Compound & Symmetry & Case & Method & Density of electronic states g(E) within roughly 0.4 eV on either side of the Fermi level [states/eV per atom] \\
\hline
Hf6NO & P-31c & - & mBEEF & 0.518 \\
Ca2Ni3ZnSi4 & P-4m2 & neutral Si vacancy (site 1 of 3), 30-atom cell & DFT-r2SCAN & 0.473 \\
WPd$_6$Zn & P4/mmm & neutral Pd-on-W antisite (Pd$_{\mathrm{W}}$), supercell size: 32 atoms & MS1 & 0.651 \\
MgCu2Zn10 & P-1 & Co substituting for Cu (site 2 of 2), 1 in 4 & DFT-HSE06 & 0.244 \\